Q: What does r²SCAN give for Ir4BeAl3 in P4/mmm?
A: The ρ$_{calc}$ is 13.97 g/cm3, the decomposition energy (negative if stable) is 0 meV/atom, the cohesive energy (E$_{coh}$) is 6.35 eV atom⁻¹ and the total density of states (TDOS) at E$_F$ is 0.12 per eV per atom.